According to PBEsol molecular dynamics, one impact of a neutral 25 eV Xe atom on Mo(110) covered by a half-monolayer O adlayer in threefold hollows, (2×1) periodicity (incident along the normal, on a line that passes 0.97 Å from Mo 0.1 Å below the top and 1.70 Å from Mo at the top, slab at 0 K) (remark: not checked against measurements; one trajectory, not a mean) has a post-relaxation number of broken bonds between the remaining slab atoms of 1 and a count of newly formed bonds among the remaining slab atoms after relaxation of 1.